HSE06 on r²SCAN geometries predicts that an H atom (of a hydroxyl; nearest O at 0.989 and 1.81 Å; its O has Ga at 1.94 Å (which has 4 O), Zn at 2.19 Å (4 O), Zn at 2.21 Å (4 O)) at interstitial H (charge +1; as a hydroxyl; nearest metals Ga at 2.4 Å, Ga at 2.6 Å, Zn at 2.7 Å, Zn at 2.9 Å and In at 3.2 Å) in amorphous InGaZnO4 of low density (4.75 g/cm³) (remark: such values missed their lab check, which had only other elements; a learned potential made the glass) has a ²H quadrupole coupling constant C_Q of 0.226 MHz and an EFG asymmetry parameter η of 0.05.